We ran MACE-MPA-0 (machine-learned potential) on Hg3ZnTe4 (#38) and found that its bulk modulus is 36 GPa. We ran DFT-PBEsol on Ca2IrBiO6 (R-3) and found that its bulk modulus is 123 GPa. When SrNiBr6 (#148) is calculated with DFT-PBEsol, the bulk modulus is 30 GPa. We ran SevenNet-l3i5 (machine-learned potential) on Ti2CrRu (#225) and found that its bulk modulus is 190 GPa. We ran MACE-MPA-0+D3(BJ) (machine-learned potential) on Cs4CrTe4 (#121) and found that its bulk modulus is 14 GPa. We ran PET-OMat-S (machine-learned potential) on Nb5Mn4Ni (#123) and found that its bulk modulus is 198 GPa. We ran DFT-r2SCAN on CdIn2O4 (R3m) and found that its bulk modulus is 148 GPa. We ran DFT-PBEsol on In4GeSb2Te (I-42m) and found that its bulk modulus is 42 GPa. We ran DFT-r2SCAN on Fe2Ni9Ge (#123) and found that its bulk modulus is 212 GPa. When BaSbO3 (C2/m) is calculated with SevenNet-l3i5 (machine-learned potential), the bulk modulus is 117 GPa. We ran GFN1-xTB (tight binding) on In3Ga4AlN8 (#6) and found that its bulk modulus is 89 GPa. When Ge5Si3 (#115) is calculated with DFT-r2SCAN, the bulk modulus is 83 GPa. When Sn2Pb2SeTe3 (I4/mmm) is calculated with PET-OMAD-S (machine-learned potential), the bulk modulus is 41 GPa. We ran PET-OMat-S (machine-learned potential) on ZrCu4Cd (#216) and found that its bulk modulus is 118 GPa. When V2CrCu (P4/mmm) is calculated with DFT-r2SCAN, the bulk modulus is 212 GPa. We ran DFT-PBEsol on TiTaRh5Pt (#25) (on the lattice of TiTaCo5Pt) and found that its bulk modulus is 586 GPa. We ran PET-OMat-S (machine-learned potential) on Zr2CoSi2 (Immm) and found that its bulk modulus is 149 GPa. We ran rVV10 on HfVS2Se2 (P-3m1) (on the lattice of HfTaS2Se2) and found that its bulk modulus is 32 GPa. When Ba2SrMoO6 (#225) is calculated with DFT-r2SCAN, the bulk modulus is 115 GPa. We ran DFT-r2SCAN on Sc4AgCu2Zn (#166) and found that its bulk modulus is 90 GPa. When CdPtF6 (#163) is calculated with MACE-MPA-0 (machine-learned potential), the bulk modulus is 33 GPa. We ran SevenNet-l3i5 (machine-learned potential) on K3SiH7 (#127) and found that its bulk modulus is 8 GPa. We ran DFT-PBEsol on Ag5Cu3 (#10) and found that its bulk modulus is 132 GPa. We ran DFT-PBEsol on Au5Cu3 (#123) and found that its bulk modulus is 172 GPa. When Sr2GeO2S2 (C2/m) is calculated with DFT-r2SCAN, the bulk modulus is 72 GPa. We ran DFT-PBEsol on BaHg2P2 (P-3m1) and found that its bulk modulus is 58 GPa. When ZrNb2MoC4 (R-3m) is calculated with PET-OMAD-S (machine-learned potential), the bulk modulus is 270 GPa. We ran SevenNet-l3i5 (machine-learned potential) on BaLaTi2N5 (#123) (on the lattice of BaLaTi2O5) and found that its bulk modulus is 166 GPa. We ran MACE-MPA-0+D3(BJ) (machine-learned potential) on CdHgZn4Te6 (#156) and found that its bulk modulus is 48 GPa. We ran DFT-PBEsol on Hf4Ru3Zn (#123) and found that its bulk modulus is 184 GPa. When La3ScPt4 (#123) (on the lattice of Ca3ScPt4) is calculated with DFT-r2SCAN, the bulk modulus is 161 GPa. We ran WC on SrMg2La (#225) and found that its bulk modulus is 29 GPa.